Calculated properties

transition-state theory on optB88-vdW//r2SCAN+rVV10 predicts that the reaction MoCl5 → MoCl4* + Cl* at a full inhibitor layer of thiophene (bound by thiophene → C4H4S*; 2.7 per nm²), less one molecule per cell, on bare tungsten(110) (1.48 nm² cell, gas at 10 Pa) (remark: not checked against measurements; with estimated vibrations) has a base-10 logarithm of the unimolecular rate constant from the adsorbed state in s⁻¹ at 400 °C of 12.2.

transition-state theory on ωB97M-V//r2SCAN+rVV10 predicts that the reaction O-[C5H13O2Si]* + MoO2Cl2 → O-MoOCl2(O[C5H13O2Si])* at a full inhibitor layer of trimethoxy(propyl)silane (bound by Si(nPr)(OMe)3 + H* → SiC5H13O2* + CH4O; 1.6 per nm²) on amorphous Ta2O5 with 4.7 OH per nm² (1.27 nm² cell, gas at 10 Pa) (remark: not checked against measurements; one patch of a glass that a learned potential made; the slab has a lower form; with estimated vibrations) has a base-10 logarithm of the unimolecular rate constant from the adsorbed state in s⁻¹ at 400 °C of 1.1.

transition-state theory on HSE06-D3(BJ)//r2SCAN+rVV10 gives the reaction O-[C4H12NSi]* + Hf(OiPr)4 → O-Hf(OiPr)3* + [C4H12NSi]OiPr (Hf(OiPr)4 = tetraisopropoxohafnium) at a full inhibitor layer of bis(dimethylamino)dimethylsilane (bound by SiMe2(NMe2)2 + H* → SiC4H12N* + C2H7N; 2.1 per nm²) on amorphous SiO₂ with 4.1 OH per 100 Å² of surface (1.45 nm² cell, gas at 10 Pa) (remark: not checked against measurements; an unconfirmed saddle; one patch of a glass that a learned potential made; the slab has a lower form; with estimated vibrations) a base-10 logarithm of the unimolecular rate constant from the adsorbed state in s⁻¹ at 250 °C of -5.1.

transition-state theory on optB88-vdW//r2SCAN+rVV10 predicts that the reaction [C6H13S]* + HfCp(NMe2)3 → NMe2* + [C6H13S]Hf(C5H5)(NMe2)2 (HfCp(NMe2)3 = (cyclopentadienyl)tris(dimethylamido)hafnium) at a full inhibitor layer of hexanethiol (bound by HexSH → C6H13S* + ½ H2; 5.7 per nm²) on bare ruthenium(0001) (1.57 nm² cell, gas at 10 Pa) (remark: not checked against measurements; from a constrained structure, not a true saddle; with estimated vibrations) has a base-10 logarithm of the unimolecular rate constant from the adsorbed state in s⁻¹ at 250 °C of -84.8.

transition-state theory on HSE06-D3(BJ)//r2SCAN+rVV10 predicts that the reaction MoCl5 → MoCl4* + Cl* at a full inhibitor layer of ethanol (bound by EtOH + OH* → C2H5O* + H2O; 5.9 per nm²), less one molecule per cell, on amorphous HfO₂ with 6.7 OH per 100 Å² of surface (1.19 nm² cell, gas at 10 Pa) (remark: not checked against measurements; its electronic state is in doubt; one patch of a glass that a learned potential made; with estimated vibrations) has a base-10 logarithm of the unimolecular rate constant from the adsorbed state in s⁻¹ at 400 °C of -3.5.

transition-state theory on ωB97M-V//r2SCAN+rVV10 gives the reaction N-H* + Hf(NO3)4 → N-Hf(NO3)3* + HNO3 on β-phase Si₃N₄(0001) covered by 6.0 OH and 6.0 NH per nm² (1.50 nm² cell, gas at 10 Pa) (remark: r2SCAN+rVV10 missed its lab check on sticking probabilities; includes a surface proton's move; other bonds change too; the slab has a lower form; with estimated vibrations) a base-10 logarithm of the unimolecular rate constant from the adsorbed state in s⁻¹ at 250 °C of -12.8.

transition-state theory on rev-vdW-DF2//r2SCAN+rVV10 predicts that the reaction PhCOOH → C7H5O2* + H* (by O-H scission; PhCOOH = benzoic acid) on amorphous Al₂O₃ with 7.2 OH per 100 Å² of surface (1.11 nm² cell, gas at 10 Pa) (remark: this method missed its lab check on sticking probabilities; includes a surface proton's move; one patch of a glass that a learned potential made; other bonds change too; the slab has a lower form) has a base-10 logarithm of the unimolecular rate constant from the adsorbed state in s⁻¹ at 250 °C of 11.1.

transition-state theory on optB88-vdW//r2SCAN+rVV10 predicts that the reaction [C6H6N]* + RuCp2 → C5H5* + [C6H6N]Ru(C5H5) (RuCp2 = bis(cyclopentadienyl)ruthenium) at a full inhibitor layer of aniline (bound by aniline → C6H6N* + ½ H2; 5.4 per nm²) on bare Cu(111) (1.48 nm² cell, gas at 10 Pa) (remark: not checked against measurements; a higher saddle may lie on the way; a surface atom is drawn up, over an unknown barrier; an inhibitor lifts off the surface, over an unknown barrier; from a constrained structure, not a true saddle; includes a rearrangement of the surface; the products lie above the transition state; the top may be a constrained point on the way into the layer; with estimated vibrations) has a base-10 logarithm of the unimolecular rate constant from the adsorbed state in s⁻¹ at 250 °C of -17.4.

transition-state theory on rev-vdW-DF2//r2SCAN+rVV10 gives the reaction [C6H12BO2]* + MoCl5 → Cl* + [C6H12BO2]MoCl4* at a full inhibitor layer of pinacolborane (bound by HBpin → BC6H12O2* + ½ H2; 2.6 per nm²) on bare molybdenum(110) (1.54 nm² cell, gas at 10 Pa) (remark: not checked against measurements; each molecule is taken to wait as the bound ion; from a constrained structure, not a true saddle; the adsorbed precursor is ionized, so this holds only at about one per cell; with estimated vibrations) a base-10 logarithm of the unimolecular rate constant from the adsorbed state in s⁻¹ at 400 °C of -15.9.

transition-state theory on rev-vdW-DF2//r2SCAN+rVV10 predicts that the reaction BuSH → SBu* + H* (by S-H scission, opening one of the surface's Si-Si bonds; BuSH = butanethiol) on (110)-oriented silicon terminated with one hydrogen per topmost surface atom (1.25 nm² cell, gas at 10 Pa) (remark: this method missed its lab check on sticking probabilities) has a base-10 logarithm of the unimolecular rate constant from the adsorbed state in s⁻¹ at 250 °C of -3.4.

transition-state theory on rev-vdW-DF2//r2SCAN+rVV10 gives the reaction O-H* + MoCl5 → O-MoCl4* + HCl at a full inhibitor layer of aniline (bound by aniline + OH* → C6H6N* + H2O; 2.7 per nm²), less one molecule per cell, on amorphous TiO2 with 4.1 OH per nm² (1.46 nm² cell, gas at 10 Pa) (remark: not checked against measurements; from a constrained structure, not a true saddle; its electronic state is in doubt; one patch of a glass that a learned potential made; the products lie above the transition state; with estimated vibrations) a base-10 logarithm of the unimolecular rate constant from the adsorbed state in s⁻¹ at 400 °C of 7.2.

transition-state theory on HSE06-D3(BJ)//r2SCAN+rVV10 predicts that the reaction [C2H3O2]* + Hf(NMe2)4 → NMe2* + [C2H3O2]Hf(NMe2)3* (Hf(NMe2)4 = tetrakis(dimethylamido)hafnium) at a full inhibitor layer of acetic acid (bound by AcOH + OH* → C2H3O2* + H2O; 4.5 per nm²), less one molecule per cell, on hydroxylated monoclinic ZrO₂ (-111) surface with a bridging OH density of 4.5 nm⁻² (1.33 nm² cell, gas at 10 Pa) (remark: not checked against measurements; an unconfirmed saddle; with estimated vibrations) has a base-10 logarithm of the unimolecular rate constant from the adsorbed state in s⁻¹ at 250 °C of 1.5.